Computed values

La4O4S3 [No. 38] / r2SCAN / per-axis rms displacement of La atoms from equilibrium at 298 K: 0.075 Å / per-axis rms displacement of O atoms from equilibrium at 298 K: 0.086 Å / per-axis rms displacement of S atoms from equilibrium at 298 K: 0.106 Å